{"compound": "shorted MIM capacitor with a wurtzite Al0.67Sc0.33N(0001) dielectric and Pt(111) electrodes", "system": "8 cation planes thick, ordered alloy with zigzag chains of the rarer cation, fcc Pt strained to fit the film, abrupt single-domain model, with Ta in place of the metal of the electrode's first plane at its top interface, polarized toward the top interface", "method": "r²SCAN+rVV10", "remark": "not checked against measurements", "mean out-of-plane polar cation-anion offset in the bulk [Å]": 0.50}